BaPb2S3 (#164); vdW-DF-cx (remark: doubtful); hole mass (harmonic mean over directions) 0.308 m_e
Ca2Zn2Sb2O (#194); AM05; volume 22.1 Å³ per atom